| Crystal | Space group | System | Functional | Remark | Result | experiment |
|---|---|---|---|---|---|---|
| NbRu4Al3 | P4/mmm | - | HSE06 | - | lowest optical phonon at the zone centre (negative if imaginary) 154.9 cm⁻¹ | - |
| C1 Ga1 Nb1 Ti1 | #187 | - | PET-OMat-S (machine-learned potential) | - | bulk modulus 151 GPa | - |
| Fe3 Re13 | #38 | - | MACE-MPA-0 (machine-learned potential) | - | volume 14.3 Å³ per atom | - |
| FeNb2S6 | Cc | - | r2SCAN+D3(BJ) | - | formation energy -1.00 eV per atom | - |
| CoPdB2 | P21/c | - | r2SCAN | - | density of states within about 0.4 eV of the Fermi level 0.443 states/eV per atom | - |
| Ag6 Al1 In1 | #123 | - | r2SCAN | - | formation energy -0.03 eV per atom | - |
| Ag1 Cl6 Fr1 Ga1 K1 | #216 | in the FrKScAgCl₆ lattice | r2SCAN | - | onset of strong absorption (10 per μm) 3.582 eV; reflectance at 589 nm 10.94 %; refractive index at 589 nm 1.988; extinction coefficient at 589 nm 0.030; refractive index at 193 nm 2.028; extinction coefficient at 193 nm 0.425 | - |
| alpha-Zn₃P₂ | - | under an applied pressure of 10 GPa | r2SCAN | - | calculated smallest direct gap 0.621 eV | Zn3P2 (tetragonal, P42/nmc) at ambient pressure: band gap = 1.5 eV (direct) |
| Ga1 Ru1 V1 | #194 | - | HSE06 | - | volume 13.5 Å³ per atom | - |
| Ag1 Cu2 Ga1 Se4 | #121 | - | r2SCAN | - | density 5.763 g/cm³; mean distance to the nearest neighbour 2.415 Å; lattice constant a 5.714 Å; lattice constant c 10.96 Å; mean distance from the Cu site to its 4 nearest neighbours 2.387 Å | - |
| GaAlBi2 | P63mc | - | r2SCAN+D3(BJ) | - | density 7.157 g/cm³; mean distance to the nearest neighbour 2.748 Å; lattice constant a 4.355 Å; lattice constant c 14.54 Å; mean distance from the Bi site to its first shell of neighbours 2.750 Å | - |
| FeB | P-6m2 | - | LDA | - | density of states within about 0.2 eV of the Fermi level 0.429 states/eV per atom; mean Fermi velocity 3.711 10⁵ m/s | - |
| Cd2 S1 Se3 Sn1 | #8 | under uniaxial strain of +3.6% in the [001] direction | B3PW91 | - | calculated smallest direct gap 2.390 eV | - |
| C₇H₁₀O₅ | #4 | under an applied pressure of 2 GPa | rVV10 | - | calculated band gap 4.17 eV | - |
| LiIn3P2Te2 | P-4m2 | - | LDA | - | hole mass (harmonic mean over directions) 0.222 m_e; shear modulus (Hill average) 16.40 GPa; Young's modulus (Hill average) 43.85 GPa; elastic constant C11 86.45 GPa; elastic constant C12 21.22 GPa | - |
| Hf1 O8 Ti2 Zr1 | #8 | - | PBEsol | - | formation energy -3.34 eV per atom | - |
| Co4 Ti5 W1 | #123 | - | PBEsol | - | volume 13.2 Å³ per atom | - |
| In1 S1 | #225 | under an applied pressure of 1.5 GPa | HSE06 | - | calculated band gap 0.00 eV | In1 S1 (orthorhombic, Pnnm) at ambient pressure: band gap = 2.07 eV (4.2 K) |
| B1 Fe3 | #121 | - | PBEsol | - | magnetic moment 1.30 μB per atom | - |
| cubic K2SnCl6 | Fm-3m | -1% biaxial strain in the (001) plane | LDA | - | calculated band gap 1.84 eV | - |
| O1 S1 Sr2 | #51 | - | r2SCAN | - | density 4.199 g/cm³; mean distance to the nearest neighbour 2.724 Å; lattice constant a 6.782 Å; lattice constant b 3.872 Å; lattice constant c 6.726 Å; mean distance from the Sr site to its 6 nearest neighbours 2.813 Å | - |
| La1 S1 Sb1 Zn1 | #166 | - | MACE-MPA-0 (machine-learned potential) | - | formation energy -1.15 eV per atom | - |
| In2MoO6 | I-42m | - | HSE06 | - | volume 12.9 Å³ per atom | - |
| Ge3 Nb2 Si1 V6 | #5 | - | PBEsol | - | density 7.097 g/cm³; mean distance to the nearest neighbour 2.500 Å; lattice constant a 8.353 Å; lattice constant b 8.130 Å; lattice constant c 5.082 Å; β of the conventional cell 90.04 ° | - |
| Cu2 I6 La1 Na1 | #148 | - | HSE06 | - | formation energy -1.16 eV per atom | - |
| tetragonal SrSnO₃ | #140 | (001) biaxial strain, ε = +1.5% | SevenNet-0 (machine-learned potential) | - | energy relative to the unstrained cell 4.578 meV/atom; mean in-plane stress, positive in tension 3.482 GPa | - |
| Au5 Ba1 Mg5 Sr1 | #47 | - | PBEsol | - | volume 22.5 Å³ per atom | - |
| B3 O15 P3 Pb1 Sr2 | #5 | under uniaxial strain of +1% in the [100] direction | r2SCAN | - | lattice constant a 12.04 Å; lattice constant b 6.860 Å; lattice constant c 6.840 Å; density 4.398 g/cm³; mean distance to the nearest neighbour 1.615 Å; shortest distance from B to its first shell of neighbours 1.434 Å | - |
| F1 K3 S1 | #221 | - | HSE06 | - | volume 25.8 Å³ per atom | - |
| β′-MoO₃ | - | - | SOGGA11 | doubtful | electron effective mass 0.45 electron masses | - |
| Pb2RuBiO6 | Fm-3m | - | r2SCAN+rVV10 | - | largest spin moment on one atom 2.084 μB | - |
| C1 Co1 Mg1 Rh2 | #123 | - | MS2 | - | magnetic moment 0.22 μB per atom | - |